HSEsol gives potassium silver chloride (KAgCl$_{3}$) [P2$_{1}$/c, no. 14] a magnetic moment per atom of 0.00 μ_B/atom.